Calculated properties

Crystal	Space group	Case	Method	Remark	Result
bare TiN(100)	-	reaction Mo(PhEt)2 → Mo(PhEt)* + PhEt* (Mo(PhEt)2 = bis(ethylbenzene)molybdenum) at a full inhibitor layer of butanethiol (bound by BuSH → C4H9S* + ½ H2; 5.6 per nm²), 1.78 nm² cell	r2SCAN+rVV10	not checked against measurements; a structure isn't fully relaxed; from a constrained structure, not a true saddle; its electronic state is in doubt; the inhibitors move aside, over an unknown barrier; the reference layer relaxed to a lower form	surface reaction barrier starting from the adsorbed state 10.03 eV
a-InGaZnO (In:Ga:Zn = 3:1:1)	-	H atom (of a hydroxyl; nearest O at 1.009 and 1.69 Å; its O has In at 2.20 Å (which has 5 O), In at 2.21 Å (6 O), In at 2.38 Å (6 O)) at interstitial H (charge +1; as a hydroxyl; nearest metals In at 2.6 Å, In at 2.6 Å, In at 2.8 Å, In at 2.9 Å and In at 3.1 Å)	HSE06 on r2SCAN geometries	such values missed their lab check, which had only other elements; a learned potential made the glass	²H QCC (C_Q) 0.178 MHz; electric field gradient asymmetry parameter 0.03
wurtzite GaN with Sc on 16.7% of the cation sites	-	(0001) film at +2% biaxial strain, one quasi-random Ga40Sc8N48 cell, single domain	DFT-r2SCAN	not checked against measurements	stiffness coefficient C11 290 GPa; stiffness coefficient C12 113 GPa; stiffness coefficient C13 103 GPa; stiffness coefficient C33 268 GPa; stiffness coefficient C44 91 GPa
NbVP (niobium vanadium phosphide)	No. 62	r2SCAN-optimized geometry with lattice parameters b < a < c	HSE06 + Boltzmann transport with a constant relaxation time	the same calculation in r2SCAN missed its lab check on Hall coefficients for a constant mean free path	295 K ordinary Hall coeff. (low field, B along a, − for electrons, + for holes) -2.98 ×10⁻¹⁰ m³/C; ordinary Hall coefficient for B ∥ b and ωcτ ≪ 1 at 295 K (RH < 0 for electrons) -2.89 ×10⁻¹⁰ m³/C; low-field ordinary Hall coeff. (295 K, B ∥ c, n-type negative) -2.09 ×10⁻¹⁰ m³/C; directional mean of the ordinary Hall coefficient for ωcτ ≪ 1 at 295 K (RH < 0 for electrons) -2.65 ×10⁻¹⁰ m³/C
bare C54-TiSi2(001)	-	aniline adsorbed, 1.57 nm² cell, gas at 10 Pa	transition-state theory on r2SCAN+rVV10	not checked against measurements; includes a rearrangement of the surface; the slab has a lower form	lg θeq for molecular adsorption at 250 °C, with no reactions considered 0.0
one Li atom on free-standing monolayer 1H-MoTe2 with one Mo vacancy	-	where it lands	r2SCAN+rVV10	-	Li Bader charge 0.89 e; site-projected moment of Li (Hirshfeld scheme) 0.02 Bohr magnetons; M_tot 5 Bohr magnetons; shortest Li–Te distance d_min 2.67 Å
gas-phase dissociative ionization e⁻ + WF6(PMe3) → WF5(PMe3) + F⁺ + 2 e⁻	-	-	PBE0-D3(BJ)//ωB97X-D3(BJ)	not checked against measurements	reaction threshold energy from thermochemistry at 0 K 21.34 eV
non-crystalline Al2O3 with 7.2 surface OH groups per square nanometer	-	pivalic acid adsorbed, surface cell area 1.11 nm²	r2SCAN+rVV10	not checked against measurements; includes a surface proton's move; one patch of a glass that a learned potential made; the slab has a lower form	molecular ΔE_ads (negative for binding) -1.61 eV
reaction MoBr4(g) + SiH4(g) → Mo(s) + SiBr4(g) + 2 H2(g)	-	-	r2SCAN+rVV10//rev-vdW-DF2	this method missed its lab check, putting depositions too far uphill	ZPE-uncorrected reaction energy (electronic energies only) -1.91 eV; Gibbs free energy of reaction at 200 °C and 1 bar partial pressure of each gas -2.24 eV; Gibbs free energy of reaction at 300 °C and 1 bar partial pressure of each gas -2.29 eV; Gibbs free energy of reaction at 400 °C and 1 bar partial pressure of each gas -2.36 eV
activated complex of the gas-phase reaction in which SiH4 silylates SiCl(CH3)3 to yield CH3Si(CH3)2SiH3 and HCl	-	singlet reaction channel	ωB97X-D3(BJ)	-	absolute value of the imaginary frequency 544 cm⁻¹; d(Si–H) of the additional bond between the reactants 1.71 Å; bond order (Mayer) of the additional Si···H bonding interaction between the reactants 0.29; d(Cl–Si) of the additional bond between the reactants 3.34 Å; bond order (Mayer) of the additional Cl···Si bonding interaction between the reactants 0.12; Hirshfeld partial charge summed over the first reactant's atoms -0.17 e
amorphous MoO3 with an OH density of 4.1 nm⁻², as a model of native Mo oxide	-	inhibitor layer of (dimethylamino)trimethylsilane (bound by SiMe3(NMe2) + H* → SiC3H9* + C2H7N), surface cell area 1.46 nm²	HSE06-D3(BJ)//r2SCAN+rVV10	r2SCAN+rVV10 missed its lab check on layers' densities and losses; one patch of a glass that a learned potential made	saturation coverage θ_sat (filled until no sites remain or further molecules gain over 0.6 eV less than the first) 2.7 molecules per nm²
ZrTi2H4	Fd-3m	r2SCAN structure	LAK + Boltzmann transport with a constant mean free path	the same calculation in r2SCAN missed its lab check; its Fermi surface is small, so slight doping could change this greatly	apparent carrier concentration from the magnitude of the mean Hall coefficient at 295 K 0.0726 ×10²² cm⁻³; Hall mobility at 295 K divided by the mean free path in nm 3.39 cm²/Vs
gas-phase reaction BMe3 + HF → BMe2F + CH4	-	-	CCSD(T)//PBE0-D3(BJ)	not checked against measurements; the barrier from the reactants' complex may be much higher	ΔH‡ (298 K), one step, relative to separated reactants 80.5 kJ mol⁻¹
Ir(111) with one fcc-bound O atom per four top-layer Ir atoms (2×2 periodicity)	-	C atom (in C9H15Pt; bonded to 3 H and Pt; 4.0 Å above the adsorbate-free surface's top heavy atom; one of 2 alike) of the adsorbed product of the step Pt(MeCp)Me3 → C9H15Pt* + H* (Pt(MeCp)Me3 dissociates at a C-H bond of the ring's methyl), at a coverage of 0.98/nm²	RPBE ΔSCF on r2SCAN+rVV10 geometries	not checked against measurements; the product may have lower forms; a charge-transfer final state, so the main line may lie higher	ΔEB(C 1s) relative to C bound to 3 H and Pt in Pt(MeCp)Me3 vapor, vacuum-referenced by adding the adsorbate-free surface's work function 0.17 eV
amorphous SiO2 after drying, with exposed, strained Si and a free OH coverage of 1.4 per nm²	-	reaction O-H* + B2H6 → O-B2H5* + H2, lateral cell area 1.45 nm², under 10 Pa of gas	transition-state theory on ωB97M-V//r2SCAN+rVV10	r2SCAN+rVV10 missed its lab check on sticking probabilities; one patch of a glass that a learned potential made; other bonds change too; the slab has a lower form; with estimated vibrations	log10 of the site-normalized net reaction rate in s⁻¹ at 150 °C, with competing channels neglected -8.0; log10 of the site-normalized net reaction rate in s⁻¹ at 250 °C, with competing channels neglected -6.3; log10 of the site-normalized net reaction rate in s⁻¹ at 350 °C, with competing channels neglected -5.1; log10 of the site-normalized net reaction rate in s⁻¹ at 450 °C, with competing channels neglected -4.2
bare RuAl(110) surface	-	C atom (bonded to H and 2 C; one of 4 alike) of intact adsorbed MgCp2, at a coverage of 1.00/nm²	r2SCAN on r2SCAN+rVV10 geometries	partly dissociated, with a bond stretched by over 18%; at best metastable, as a reacted form is lower	ground-state Bader charge of C -0.14 e; C Bader charge (core-hole state, incl. hole charge) -1.25 e; number of electrons gained by the adsorbate on core-hole formation from Bader analysis, which overestimates the charge transfer 0.72
amorphous Ga2O3 (a-Ga2O3)	-	O atom (bonded to 3 Ga at 1.88 to 1.99 Å), sample 4, generated by quenching, no defect introduced	r2SCAN with semicore states	such values missed their lab check; a learned potential made the glass	¹⁷O NMR quadrupolar coupling parameter C_Q -5.33 MHz
amorphous HfO2 with 6.7 OH per nm²	-	Al atom (bonded to 3 Cl, and to O of the surface) of intact adsorbed AlCl3, coverage 0.84 per nm²	r2SCAN ΔSCF on r2SCAN+rVV10 geometries	its lab check passed, but had no case like this; one small patch, and a learned potential made the glass; its calibration, in a metal, may not carry over; a bond of the surface opens	Al 2p3/2 BE (vs. E_vac of the adsorbate-free surface, one-point calibration to experiment) 79.52 eV
the reaction C2H5* → C2H4* + H* on Ru(0001)	-	-	harmonic transition-state theory on r2SCAN+rVV10//rev-vdW-DF2	the same calculation in rev-vdW-DF2 missed its lab check on barriers	log10 k_fwd (s⁻¹) at 200 °C 12.0; log10 k_fwd (s⁻¹) at 300 °C 12.1; log10 k_fwd (s⁻¹) at 400 °C 12.2; lg(k_rev/s⁻¹) at 300 °C, site-normalised, unit coverages 6.8
β-Si3N4(0001) terminated with 6.0 NH2 and 6.0 NH groups per nm²	-	reaction N-SiH(NMe2)2* + H → N-Si(NMe2)2* + H2 (hydrogen abstraction by a radical; following N-H* + SiH(NMe2)3 → N-SiH(NMe2)2* + HNMe2; the grafted Si is bonded to one NH of the surface), 1.50 nm² supercell	HSE06-D3(BJ)//r2SCAN+rVV10	not checked against measurements; no saddle was found	overall reaction barrier, maximum energy rise from any state to a subsequent state, including product desorption 0.08 eV
O-site F dopant in amorphous InGaZnO (In/Ga/Zn = 1/1/4)	-	O site originally coordinated by Ga (1.82 Å) and two Zn (1.89, 1.92 Å), EF at the CBM, referenced to ½F2 and ½O2	DD-PBE0	a learned potential made the glass; not checked against measurements; one site in one model	defect formation energy, q = +1 -0.19 eV; defect formation energy, q = -1 1.39 eV
the aqueous cleavage of the Si-N bond of Si(NH2)3-NHSiH3 (a cluster model of silicon nitride) by NH3	-	3 further explicit waters, etchant at 1 mol/L, associative path	ωB97M-V/SMD//B3LYP-D4	this method missed its lab check; ωB97M-V's Si-N barriers are far below those from measured etch rates	Gibbs free energy barrier at 25 °C (largest rise from the reactants or any preceding minimum) 109.7 kJ mol⁻¹; base-10 logarithm of the per-bond Eyring rate in s⁻¹ at 25 °C and an etchant concentration of 1 mol L⁻¹ -6.4; log10 of the dilute-limit bimolecular TST rate constant per bond in M⁻¹ s⁻¹ at 25 °C -6.4
an intermediate of the gas-phase ligand exchange Al(CH3CH(CH3)O)(CH3)2 + SiH2Cl2 → Al(CH3)2Cl + SiH2ClOCH(CH3)2	-	singlet, with both the old and the new bonds, off the path	ωB97M-V//ωB97X-D3(BJ)	not checked against measurements	H_rel (298 K, separated reactants as zero) -63.0 kJ mol⁻¹
clean Co(0001)	-	reaction Ru(dmbd)(CO)3 → Ru(dmbd)(CO)2* + CO* (dissociative adsorption; dmbd = 2,3-dimethylbutadiene), 0.84 nm² supercell	transition-state theory on r2SCAN+rVV10	this method missed its lab check on barriers	lg(k/s⁻¹), adsorbed state → TS, at 100 °C 10.9; lg(k/s⁻¹), adsorbed state → TS, at 200 °C 11.5; lg(k/s⁻¹), adsorbed state → TS, at 300 °C 11.8; lg(k/s⁻¹), adsorbed state → TS, at 400 °C 12.0